Calculated properties

Within DSH, SrPbSO6 (space group P312, no. 149) (lattice parameters set to SrGeSO6 values) is found to have a theoretical band gap of 6.28 eV.
KCu3O2 (space group P2, no. 3) was studied in DFT-HSE06, where its theoretical band gap equals 2.39 eV.
Mg2SeTe (space group P3m1, no. 156) (-1.5% (0001) biaxial strain, out-of-plane dimension fixed) was studied in B1WC, where its theoretical band gap equals 2.64 eV.
RbHI2 (space group I4/mcm, no. 140) was studied in sX-LDA, where its theoretical band gap equals 4.30 eV.
Al3P2As (space group P3m1, no. 156) (P = 2 GPa) was studied in DFT (LDA), where its theoretical band gap equals 1.16 eV.
Within PBEsol+DMFT, Ti6GaN (space group R-3, no. 148) is found to have a theoretical band gap of 0.00 eV.
BaSrPb4Te6 (space group C2/m, no. 12) was studied in HISS+SOC (remark: doubtful: the step to a band edge, which was taken from another method's bands, may not hold here), where its theoretical band gap equals 1.06 eV.
LiOsCl6 (space group P-1, no. 2) was studied in DFT-HSE06, where its theoretical band gap equals 1.82 eV.
Within RS-DDH, LaOH (space group R-3m) is found to have a theoretical band gap of 4.76 eV.
As measured, NaSbSe2 (Fm-3m) has a band gap of 1.3 eV (298 K, approximate). NaSbSe2 (space group R-3m, no. 166) was studied in DFT-PBEsol, where its theoretical band gap equals 0.59 eV.
Sr4BaZn (space group P4/mmm, no. 123) was studied in DFT-r2SCAN, where its theoretical band gap equals 0.00 eV.
Experiment gives BN (P63/mmc) a band gap of 6.4 eV (hexagonal, approximate). Within DFT-HSE06, h-BN (space group P63/mmc) is found to have a theoretical band gap of 5.52 eV.
TiRh2In (space group Fm-3m, no. 225) (lattice parameters set to MgRh2In values) was studied in r2SCAN+SOC, where its theoretical band gap equals 0.00 eV.
Within DFT-r2SCAN, HfZrCdAg (space group P4mm, no. 99) is found to have a theoretical band gap of 0.00 eV.
Cd6Si2N (space group Fm-3m, no. 225) (lattice parameters set to Mg6Si2N values) was studied in BLYP, where its theoretical band gap equals 0.00 eV.
Within GFN1-xTB (tight binding), Cu2HgBrCl2I (space group P1) (+1.6% biaxial strain in the (001) plane, other dimensions held) is found to have a theoretical band gap of 2.13 eV.
Within TM, GaAl3N2P2 (space group P3m1, no. 156) is found to have a theoretical band gap of 0.00 eV.
Within MVS, Ag6AsPS8 (space group Pm, no. 6) (uniaxially strained by -2.4% along [100]) is found to have a theoretical band gap of 1.50 eV.
Within N12-SX, CaMg2Te3 (space group Immm, no. 71) is found to have a theoretical band gap of 1.62 eV.
Within r2SCAN+SOC, Ca3AuN (space group Pm-3m) is found to have a theoretical band gap of 0.00 eV.
Within HISS, Be3ZnSe3Te (space group Pm) is found to have a theoretical band gap of 2.62 eV.
In2Ga2AlAs5 (space group I-4m2) (+1.6% biaxial strain in the (001) plane) was studied in DFT-HSE06, where its theoretical band gap equals 0.99 eV.
Within HSE06+D3(BJ), TiPtS3Te (space group P3m1, no. 156) is found to have a theoretical band gap of 0.00 eV.
Within r2SCAN50, Ga3AlP2As2 (space group P3m1) (+0.8% uniaxial strain along [1-100]) is found to have a theoretical band gap of 4.05 eV.